{"formula": "Cd₂CaP₂", "sg": "P3̄m1, trigonal", "case": "pressure: 6 GPa", "xc": "PBEsol", "lowest optical phonon at the zone centre (negative if imaginary) [cm⁻¹]": 88.78}
{"formula": "AuLi₅Cl₆", "sg": "C2/m, monoclinic", "xc": "PET-MAD-S 1.6 (machine-learned potential)", "lowest optical phonon at the zone centre (negative if imaginary) [cm⁻¹]": -111.5}